Calculated properties

| compound | symmetry | method | remark | energy of formation [eV per atom] |
|---|---|---|---|---|
| ZrCu5P | P4/mmm | vdW-DF3-opt2 | - | 0.07 |
| ScPtZn | #189 | r2SCAN | - | -0.99 |
| FeGaPb | #216 | PET-OMat-S (machine-learned potential) | not the ground state | 0.36 |
| KRbNaInF6 | F-43m | PBEsol+D3 | - | -3.03 |
| PbBi2S4 | #166 | rev-vdW-DF2 | - | -0.56 |
| TiWCu | #129 | SCAN | doubtful: it includes the strain energy of another functional's geometry | -0.15 |
| Cu2ZrP2 | #164 | LDA | - | -0.75 |
| NbVN | #129 | AM05 | - | -0.96 |
| Ta2Se5 | C2/m | MACE-MPA-0 (machine-learned potential) | doubtful: it relaxed to a cell whose proportions differ from the given one's by over 8% | -0.44 |
| MgZn5Se4Te2 | P31m | r2SCAN | - | -0.84 |
| CaMnF6 | R-3m | r2SCAN | - | -3.25 |
| Cd4Mg2STe5 | #156 | PBEsol+SOC | doubtful: it includes the strain energy of another functional's geometry | -0.56 |
| GaSbO4 | #12 | r2SCAN | - | -1.67 |
| CoNi5 | P4/mmm | PBEsol | - | 0.00 |
| V2Ta | P-3m1 | HSE06 | doubtful: it includes the strain energy of another functional's geometry | 0.08 |
| WNiIrRh | #119 | PET-OMat-S (machine-learned potential) | - | -0.25 |
| Zn3Si | Pmm2 | PBEsol | - | 0.19 |
| ordered Ta0.25Nb0.75NiGa | #215 | PBEsol | - | -0.39 |
| Sn2HfSiO8 | #65 | r2SCAN | - | -2.50 |
| V2MoFe | F-43m | MACE-MPA-0 (machine-learned potential) | - | 0.00 |
| Ta2CrRu | #123 | BLYP | - | -0.29 |
| Ta2NbV3AsP5 | #8 | vdW-DF3-opt2 | doubtful: it includes the strain energy of another functional's geometry | -0.85 |
| Ca3La2 | #166 | r2SCAN+SOC | - | 0.02 |
| NbIrCoAl | #216 | PBEsol | - | -0.53 |